formula	space group	case	functional	remark	result
NiCu$_3$	Pm$\bar{3}$m, No. 221	neutral copper vacancy, Cu-rich growth conditions	DFT (r2SCAN)	-	defect formation energy without geometry optimisation 1.52 eV; net moment change 0.0 μB
HfPtSi	Pnma, No. 62	neutral silicon vacancy, Si-rich growth conditions	DFT (r2SCAN)	-	defect formation energy without geometry optimisation 3.17 eV; net moment change 0.0 μB
rhombohedral antimony(III) selenide	R$\bar{3}$m, No. 166	neutral selenium vacancy, Se-rich chemical potential, lattice site 6c, frac. coords. [0, 0, 0.22]	r2SCAN+rVV10	-	defect formation energy without geometry optimisation 1.77 eV; net moment change 0.0 μB
BaPt2Ga2	P21/c	neutral Ba vacancy, Ba-rich	DFT (r2SCAN)	-	defect formation energy without geometry optimisation 3.62 eV; net moment change 0.0 μB
Ti2Ir9Zn	P4/mmm	neutral Zn vacancy, Zn-rich	DFT (r2SCAN)	-	defect formation energy without geometry optimisation 2.44 eV; net moment change 0.0 μB
NiCu7	Fm-3m	neutral Cu vacancy, site 4b at 0.5 0.5 0.5, Cu-rich	DFT (r2SCAN)	-	defect formation energy without geometry optimisation 1.19 eV; net moment change 0.0 μB
B19 MoIr	-	neutral iridium vacancy, Ir-rich growth conditions	DFT (r2SCAN)	-	defect formation energy without geometry optimisation 3.70 eV; net moment change 0.0 μB
Sc$_{12}$Fe$_6$Sn	Im$\bar{3}$, No. 204	neutral iron vacancy, Fe-rich growth conditions	DFT (r2SCAN)	-	defect formation energy without geometry optimisation 0.54 eV; net moment change -2.6 μB
lithium niobite	P6$_3$/mmc, No. 194	neutral oxygen vacancy, O-rich growth conditions	DFT (r2SCAN)	-	defect formation energy without geometry optimisation 6.09 eV; net moment change 0.0 μB
Ti3Al	Pmmn	neutral Al vacancy, Al-rich	DFT (r2SCAN)	-	defect formation energy without geometry optimisation 3.88 eV; net moment change 1 μB
K2Ru(SO4)2·6H2O	P21/c	neutral O vacancy, site 4e at 0.32 0.57 0.51, O-rich	DFT (r2SCAN)	-	defect formation energy without geometry optimisation 6.62 eV; net moment change 0.0 μB
Ca$_2$P$_2$Se$_6$	P2$_1$/c, No. 14	neutral selenium vacancy, 4e site (0.27, 0.7, 0.95), under Se-rich conditions	DFT (r2SCAN)	-	defect formation energy without geometry optimisation 1.55 eV; net moment change 0.0 μB
Zn$_2$SnSiP$_4$	I$\bar{4}$, No. 82	neutral zinc vacancy, Zn-rich chemical potential, lattice site 2c, frac. coords. [0, 0.5, 0.25]	DFT (r2SCAN)	-	defect formation energy without geometry optimisation 3.62 eV
NdHO	P4/nmm	neutral H vacancy, H-rich	DFT (r2SCAN)	-	defect formation energy without geometry optimisation 1.67 eV
Hf$_2$Zn	I4/mmm, No. 139	neutral zinc vacancy, Zn-rich growth conditions	DFT (r2SCAN)	-	defect formation energy without geometry optimisation 1.77 eV
AgCd$_2$AlSe$_4$	I$\bar{4}$2m, No. 121	neutral cadmium vacancy, Cd-rich growth conditions	r2SCAN+rVV10	-	defect formation energy without geometry optimisation 3.65 eV; net moment change 1.9 μB
TiW	Fd$\bar{3}$m, No. 227	neutral tungsten vacancy, W-rich growth conditions	DFT (r2SCAN)	ends as Ti on W's site beside a vacancy of Ti	defect formation energy without geometry optimisation 3.92 eV; net moment change -0.7 μB
Cr$_2$(PO$_4$)(P$_2$O$_7$)	C2/c, No. 15	neutral chromium vacancy, Cr-rich growth conditions	r2SCAN+U	-	defect formation energy without geometry optimisation 11.83 eV; net moment change -4 μB
calcium tungsten oxide	I4$_1$/a, No. 88	neutral oxygen vacancy, O-rich growth conditions	DFT (r2SCAN)	-	defect formation energy without geometry optimisation 5.93 eV; net moment change 0.0 μB
famatinite-type Cu$_3$AsSe$_4$	-	neutral selenium vacancy, Se-rich growth conditions	DFT (r2SCAN)	-	defect formation energy without geometry optimisation 2.01 eV; net moment change 0.0 μB
NiCu$_2$Zn	P4/mmm, No. 123	neutral zinc vacancy, Zn-rich growth conditions	DFT (r2SCAN)	-	defect formation energy without geometry optimisation 2.00 eV; net moment change 0.0 μB
Chevrel phase CaMo$_6$S$_8$	-	neutral calcium vacancy, Ca-rich growth conditions	DFT (r2SCAN)	-	defect formation energy without geometry optimisation 5.07 eV; net moment change 0.0 μB
Ba$_3$SbBO$_3$	P6$_3$/mmc, No. 194	neutral antimony vacancy, Sb-rich growth conditions	r2SCAN+rVV10	-	defect formation energy without geometry optimisation 4.61 eV
Mn3Fe8Si5	Pm-3m	neutral Mn vacancy, Mn-rich	DFT (r2SCAN)	ends as Fe on Mn's site beside a vacancy of Fe	defect formation energy without geometry optimisation 2.17 eV; net moment change 7.3 μB
half-Heusler ScNiSb	-	neutral scandium vacancy, Sc-rich growth conditions	DFT (r2SCAN)	-	defect formation energy without geometry optimisation 3.77 eV
thiospinel Ni$_2$CoS$_4$	Fd$\bar{3}$m, No. 227	neutral cobalt vacancy, Co-rich growth conditions	DFT (r2SCAN)	-	defect formation energy without geometry optimisation 2.08 eV; net moment change -0.7 μB
Ta3Al2C	P4132	neutral C vacancy, C-rich	DFT (r2SCAN)	-	defect formation energy without geometry optimisation 1.92 eV; net moment change 0.0 μB
Ti$_3$O	P312, No. 149	neutral oxygen vacancy, 2g position, fractional coordinates 0, 0, 0.33, O-rich chemical potential	DFT (r2SCAN)	-	defect formation energy without geometry optimisation 6.03 eV; net moment change 0.0 μB
wurtzite-stannite Cu2HgGeS4	Pmn21	neutral Ge vacancy, Ge-rich	DFT (r2SCAN)	-	defect formation energy without geometry optimisation 3.81 eV; net moment change 1.9 μB
Pb$_4$(CO$_3$)Cl$_6$·H$_2$O	P2$_1$/m, No. 11	neutral oxygen vacancy, 2e site (0.75, 0.25, 0.57), under O-rich conditions	r2SCAN+rVV10	-	defect formation energy without geometry optimisation 6.55 eV; net moment change 0.0 μB
Sm$_2$ErYP$_4$	P2/m, No. 10	neutral phosphorus vacancy, Wyckoff 2n, x = 0.26, y = 0.5, z = 0.25, phosphorus-rich growth	DFT (r2SCAN)	-	defect formation energy without geometry optimisation 3.57 eV
Ti$_2$Sn$_3$	Cmce, No. 64	neutral tin vacancy, 8e site (0.25, 0.02, 0.25), under Sn-rich conditions	DFT (r2SCAN)	-	defect formation energy without geometry optimisation 1.85 eV; net moment change 0.0 μB